Computed values

* MoTe2 [#187]: r2SCAN+rVV10 exfoliation energy per unit area 20.0 meV/Å², E_exf 72 meV/atom, exfoliation energy for a more favorable stacking order 22.8 meV/Å², IE (monolayer) 5.08 eV